{"compound": "α-cristobalite SiO2 (101) with silanol number αOH = 4.9 nm⁻² (single silanols)", "system": "C atom (bonded to 3 C and Al; one of 3 alike) of intact adsorbed Al(tBu)3, adsorbed at an areal density of 0.61/nm²", "method": "PBEsol ΔSCF on r2SCAN+rVV10 geometries", "remark": "not checked against measurements", "core-level C 1s binding-energy shift (relative to C bonded to 3 C and Al in gaseous Al(tBu)3) [eV]": -0.82}